Simulation summary

ordered Ta$_{0.5}$Nb$_{0.5}$SeCl (P3m1, no. 156) was studied in HSE06 hybrid DFT, where its computed band gap equals 1.2 eV.
Within HSE06 hybrid DFT, delta-AlO(OH) (Pmn2$_{1}$, no. 31) is found to have a computed band gap of 8.0 eV.
RbSm$_{2}$CuSe$_{4}$ (Cmcm, no. 63) was studied in DFT (PBEsol) (remark: 4f levels left out), where its computed band gap equals 0.7 eV.
Within GW (G₀W₀@r2SCAN), AcOBr (P4/nmm, no. 129) is found to have a computed band gap of 6.3 eV.
LiSi$_{2}$P$_{5}$ (C2/m, no. 12) was studied in r2SCAN+rVV10, where its computed band gap equals 1.4 eV.
Within HSE06 hybrid DFT, TiGeTe$_{6}$ (C2/m, no. 12) is found to have a computed band gap of 0.6 eV.
Within HSE06 hybrid DFT, Mg(BH$_{4}$)$_{2}$ (I$\bar{4}$m2, no. 119) is found to have a computed band gap of 7.7 eV.
Within r2SCAN meta-GGA, TlCu$_{2}$S$_{2}$ (Pnma, no. 62) is found to have a computed band gap of 0.0 eV.
PbGa$_{2}$S$_{4}$ (I$\bar{4}$, no. 82) was studied in r2SCAN meta-GGA, where its computed band gap equals 2.7 eV. As measured, PbGa2S4 (orthorhombic, Fddd) has a band gap of 2.67 eV.
Within r2SCAN meta-GGA, RbGaO2 (I-42d) is found to have a computed band gap of 3.8 eV.
Sb$_{3}$S$_{4}$Cl (P2$_{1}$/m, no. 11) was studied in HSE06 hybrid DFT, where its computed band gap equals 1.8 eV.
Within HSE06 hybrid DFT, Tb$_{4}$N$_{2}$Se$_{3}$ (C2/m, no. 12) (remark: 4f levels left out) is found to have a computed band gap of 2.1 eV.